Computed values

Task: estimate the DD-PBE0 on HSE06 geometries result for vanadium (V, which isn't a vacancy) on Al's site in wurtzite AlN (P63mc) (charge 0, spin 1, about C3v symmetry, nucleus: Al with 4 N at 1.88 to 1.90 Å, 3.12 Å from the atom with the most spin, mean of 3 alike).
Answer: quadrupole coupling eQVzz/h of ²⁷Al 1.90 MHz and net spin on the atom (in its Voronoi cell) 0.005 electrons

Q: What does r2SCAN on HSE06 geometries give for the (Mg_Al–Ga_Al) defect complex in theta-aluminum oxide (charge 0, spin 1/2, on the Al site with 4 O at a mean 1.77 Å and the Al site with 6 O at a mean 1.93 Å, about C1 symmetry, nucleus: Al with 4 O at 1.73 to 1.82 Å, 1.82 Å from the atom with the most spin) (remark: HSE06, which gave the structure, may spread the hole too far)?
A: The quadrupole coupling eQVzz/h of ²⁷Al is 8.51 MHz and the net spin on the atom (in its Voronoi cell) is -0.004 electrons.